First-principles data

compound; system; functional; remark; core-level Hf 4f7/2 binding-energy shift (relative to the substrate's own line) [eV]; initial-state part of the Hf 4f7/2 shift (relative to the substrate's own line) [eV]; final-state (screening) part of the Hf 4f7/2 shift (relative to the substrate's own line) [eV]
hydroxylated monoclinic HfO2(-111), with 2.3 terminal OH, 2.3 bridging OH and 2.3 H2O per nm²; "surface Hf atom (bonded to 7 O; 2.6 Å below the surface's top heavy atom; one of 9 alike)"; r2SCAN ΔSCF on r2SCAN+rVV10 geometries; "its lab check passed, but had no case like this; less sure for a transition metal in a compound"; 0.19; 0.09; 0.10